* AlPt2Y (R-3m, rhombohedral): DFT (PBEsol) mean atomic volume 19 A^3/atom
* TiMo2AlC2 (P63/mmc): r²SCAN-L (remark: doubtful: it includes the strain energy of another functional's geometry) formation energy -0.5 eV atom⁻¹